Simulation summary

Compound  Symmetry  Case  Theory  Result
HgZn2S3 (1 1 0) surface  Cmc21, orthorhombic  slab thickness = 7.6 Å  GAM  ionization energy 6.11 eV
Fe2PtNi5  Cmmm  Ru substituting for Fe, 25% Ru  r2SCAN  density of states within about 0.4 eV of the Fermi level 0.631 states/eV per atom; spin polarisation near the Fermi level -52.89 %; net spin moment of the cell 19.7 μB; largest spin moment on one atom 3.387 μB
MgPbS2  R-3m, rhombohedral  -  r2SCAN+rVV10  calculated widest gap near the Fermi level 1.060 eV; calculated gap between filled and empty levels 1.060 eV
CaAg5F8  I-4, tetragonal  point defect O_{F} (2-fold site), 1 in every 16 substituted  SevenNet-0 (machine-learned potential)  substitution energy 1.90 eV